Calculations on interstitial F in the Pd(111) subsurface (the most weakly bound atom of an adsorbed layer of 5.0 F atoms/nm² (3 per cell), with the others left on the surface, most stable site 2.15 to 4.3 Å deep) with BEEF-vdW on rescaled rev-vdW-DF2 geometries (remark: the same calculation in rev-vdW-DF2 missed its lab check on pure metals; a host atom moved far off its site) yield an E$_{rel}$ with respect to F_ads of 2.22 eV.